Simulation summary

Crystal & System & Theory & Remark & Impurity segregation energy with respect to the substitutional position in bulk Cu (negative = attractive) [eV] \\
\hline
zirconium at the Σ17 (410)[001] symmetric tilt boundary in face-centered cubic copper & substitutional at a Cu site 1.5 Å from the GB plane, one solute per 0.79 nm² & r²SCAN & this method missed its lab check & -0.40 \\